Computed values

WC run on rhombohedral intermetallic NiAgCu5 (R3m) finished: DOS within ~0.2 eV of EF = 0.461 states/eV per atom, DOS spin polarization near EF = -15.52 %, largest atomic spin magnetic moment = 0.235 Bohr magnetons